Computed values

## Sc2Zn5Cd [Amm2]
MACE-MPA-0 (machine-learned potential) results
isotropic shear modulus μ (Hill approximation): 25.42 GPa
VRH Young's modulus: 67.57 GPa
ν (Hill average): 0.329
longitudinal sound velocity vl (polycrystalline): 3.982 km s⁻¹
isotropic aggregate VS: 2.009 km s⁻¹
θD^el: 258.6 K

## HfOI2 [R3m]
r2SCAN+D3(BJ) results
average volume per atom: 23.8 Å^3/atom

## sodium tetrathiotantalate (Na3TaS4) [I-42m]
hybrid DFT (HSE06) results
lattice constant a: 6.194 Å
cell parameter along the c axis: 11.86 Å
ρ_calc: 2.760 g/cm3
average nearest-neighbor distance ⟨dNN⟩: 2.467 Å

## LaAgInGa2 [Imm2]
BEEF-vdW results
average volume per atom: 23.3 Å^3/atom

## SrBi2S4 [R-3m]
r2SCAN+D4 results
me*: 0.31 mₑ

## Ba2ScO4 [I4/mmm]
TM results
density of states N(E) averaged over approximately EF ± 0.2 eV: 1.171 states/eV per atom

## C6H3Cl2NO2 [P21/m], pressurized to 6 GPa
DSH results
calculated band gap: 3.82 eV

## La2Rh4FeSb3 [P-4m2]
PET-OMat-S (machine-learned potential) results
remark: without LO-TO splitting
highest Γ-point phonon frequency: 232 cm^-1

## CrPd4Au3 [I4/mmm], ferromagnetic order
DFT-PBEsol results
ΔEf: -0.07 eV per atom

## InGa2Al3Sb6 [R3]
hybrid DFT (HSE06) results
calculated direct band gap: 0.955 eV

## Hf2Ru2SiGe3 [Amm2]
hybrid DFT (HSE06) results
ΔEf: -0.53 eV per atom

## C3H7NO2 [P-1], at 1 GPa
rVV10 results
remark: doubtful: it relaxed to a cell whose proportions differ from the given one's by over 8%
me*: 2.40 mₑ